Formula & Space group & Functional & Result \\
\hline
Ba6As2NBr3 & C2/m & r²SCAN+rVV10 & effective hole mass along a direction 11° from the a axis 3.2 m_0; hole effective mass along the b axis 4.0 m_0; hole effective mass at 11° from the normal to the ab plane 17 m_0 \\
orthorhombic Bi₂TaO₅F & Pca2₁ & r²SCAN & c-axis hole mass mh,c 1.6 m_0; effective hole mass parallel to a 2.1 m_0 \\
trigonal CoN₂F₂ & P3̄m1 & r²SCAN+rVV10 & ab-plane hole mass 20 m_0 \\
triclinic Ge₃(PO₄)F₃ & P1 & r²SCAN & effective hole mass along a direction 17 degrees from the crystallographic b axis 1.6 m_0; hole effective mass at 10° from the normal to the bc plane 2.5 m_0; hole effective mass at 35° from the normal to the ab plane 4.9 m_0 \\